Simulation summary

ordered Mg₀.₅Cd₀.₅Cr₂Se₄ (space group #216) by DFT-r2SCAN → absolute difference between majority- and minority-spin VBM energies 0.10 eV, conduction band edge splitting ΔEc between spin channels 0.34 eV